SmHoO2Se [P21/m] by r²SCAN (remark: 4f levels left out) => calculated minimum direct energy gap 3.38 eV